Calculations on CuMn5Ge2O12 in P1 with r2SCAN meta-GGA yield a density of 5.56 g/cm^3, a formation energy with respect to competing phases of 55 meV per atom and a cohesive energy of 4.93 eV per atom.
Calculations on Fe2OCl4 in C2/m with r2SCAN+U yield a calculated minimum direct energy gap of 2.35 eV.
With r2SCAN meta-GGA, we obtain for FeCoIr2 in Pmm2 a net spin moment of 0.00 Bohr magnetons per atom.
With r2SCAN+rVV10, we obtain for Ba2TeF2 in P4/mmm a density of 5.49 g/cm^3 and a cohesive energy of 5.10 eV per atom.